Calculated properties

According to PBEsol, a (101̄0) slab of trigonal MoNbAs₂ [P3̄m1, #164] (8.6 Å slab) has an average DOS within approximately ±0.2 eV of the Fermi level of 0.767 states/eV per atom.
According to PBEsol+D3(BJ), an isolated sheet of trigonal SnSeTe [P3m1, #156] (2 layers thick) has an average DOS within approximately ±0.2 eV of the Fermi level of 0.311 states/eV per atom.
At the vdW-DF-cx level, a (0001) film of Ru (about 8 Å thick, with Ir for the outermost Ru) shows an average DOS within approximately ±0.2 eV of the Fermi level of 0.899 states/eV per atom.
According to PBE, MnCu2 [P-3m1] has an average DOS within approximately ±0.2 eV of the Fermi level of 1.109 states/eV per atom and an average Fermi velocity of 3.214 10⁵ m/s.
At the PBEsol level, a (100) slab of orthorhombic TaWN₂ [Imm2, #44] (5.8 Å slab) shows an average DOS within approximately ±0.2 eV of the Fermi level of 0.620 states/eV per atom.
At the revPBE level, tetragonal CaPd₂As₂ [I4/mmm, #139] shows an average DOS within approximately ±0.2 eV of the Fermi level of 0.383 states/eV per atom.
At the r2SCAN level, a (010) slab of orthorhombic CrTiHfN₃ [Imm2, #44] (4.3 Å slab) shows an average DOS within approximately ±0.2 eV of the Fermi level of 0.270 states/eV per atom, a spin polarization near EF of -49.02 % and a maximum site-projected spin moment of 3.278 μ_B.
At the PBE+D3(BJ) level, a sheet of ZrTiTe4 [P2/m] (2 layers) (remark: doubtful: the k-mesh, or the interpolation on it, may be too coarse) shows an average DOS within approximately ±0.2 eV of the Fermi level of 0.340 states/eV per atom.
At the PBE+D3(BJ) level, MoReS4 [Pm] shows an average DOS within approximately ±0.2 eV of the Fermi level of 0.463 states/eV per atom, a VRH shear modulus G of 38.93 GPa and a VRH-averaged elastic modulus E of 94.91 GPa.
According to LDA, a (100) slab of monoclinic RuNi [C2/m, #12] (8.3 Å slab) has an average DOS within approximately ±0.2 eV of the Fermi level of 1.366 states/eV per atom.
According to PW91, a (100) slab of GaSn (~11 Å thick, outermost Sn replaced by Si) has an average DOS within approximately ±0.2 eV of the Fermi level of 0.490 states/eV per atom.
At the BLYP level, orthorhombic TiVSi₄ [Amm2, #38] shows an average DOS within approximately ±0.2 eV of the Fermi level of 0.514 states/eV per atom.
At the PBE level, a (101̄0) slab of YAuSn (~8 Å thick, outermost Sn replaced by Al) shows an average DOS within approximately ±0.2 eV of the Fermi level of 0.549 states/eV per atom.
According to LDA, a (111) slab of L12 AuCu₃ (8.6 Å slab) has an average DOS within approximately ±0.2 eV of the Fermi level of 0.256 states/eV per atom.
At the r2SCAN level, the (10-10) surface of delta-AuSn [P63/mmc] (11.3 Å film) shows an average DOS within approximately ±0.2 eV of the Fermi level of 0.478 states/eV per atom.
According to r2SCAN, a (010) slab of orthorhombic Zr₂CSi [Pmc2₁, #26] (15.1 Å slab) has an average DOS within approximately ±0.2 eV of the Fermi level of 0.370 states/eV per atom.
According to PBE, a (112̄0) slab of trigonal TaNbN [P3m1, #156] (7.7 Å slab) has an average DOS within approximately ±0.2 eV of the Fermi level of 0.622 states/eV per atom.
At the r2SCAN level, a (010) slab of monoclinic Ag₂InSn [P2₁/m, #11] (4.9 Å slab) shows an average DOS within approximately ±0.2 eV of the Fermi level of 0.362 states/eV per atom.
According to PBEsol, the (010) surface of HfTiSi2 [P21/m] (5.6 Å film) has an average DOS within approximately ±0.2 eV of the Fermi level of 0.526 states/eV per atom.
According to PBE, a (112̄0) slab of rhombohedral Hf₂Zr₂CN₃ [R3m, #160] (4.8 Å slab) has an average DOS within approximately ±0.2 eV of the Fermi level of 0.538 states/eV per atom.
At the vdW-DF-cx level, rhombohedral CoAl (cobalt aluminide) [R3̄m, #166] shows an average DOS within approximately ±0.2 eV of the Fermi level of 0.913 states/eV per atom, an average Fermi velocity of 3.453 10⁵ m/s, a spin polarization near EF of -23.22 % and a maximum site-projected spin moment of 0.617 μ_B.
At the PBEsol level, the (100) surface of D022 VPd3 [I4/mmm] (3.8 Å film) shows an average DOS within approximately ±0.2 eV of the Fermi level of 1.177 states/eV per atom, a spin polarization near EF of 27.41 % and a maximum site-projected spin moment of 1.120 μ_B.
According to PBEsol, the (001) surface of Fe2CoNi [Cmcm] (8.1 Å film) has an average DOS within approximately ±0.2 eV of the Fermi level of 0.832 states/eV per atom, a spin polarization near EF of -54.16 % and a maximum site-projected spin moment of 2.880 μ_B.
At the MS2 level, a (100) slab of RuB2-type osmium diboride (7.2 Å slab) shows an average DOS within approximately ±0.2 eV of the Fermi level of 0.314 states/eV per atom.